Simulation summary

HSE06 hybrid DFT gives monoclinic Nb6C5 a D(E) averaged from about 0.4 eV below to about 0.4 eV above EF of 0.290 states/eV per atom.

DFT (PBEsol) gives trigonal PtMn2 (P-3m1) (under 20 GPa pressure) a D(E) averaged from about 0.2 eV below to about 0.2 eV above EF of 0.960 states/eV per atom and a largest on-site spin moment of 3.221 μ_B.

rVV10 gives VCrMoMn (P42/mmc) a net magnetic moment μ of 0.02 μ_B/atom.

WC gives monoclinic MnNb2Te4 (C2/m) (all spins aligned parallel) a largest on-site spin moment of 3.690 μ_B.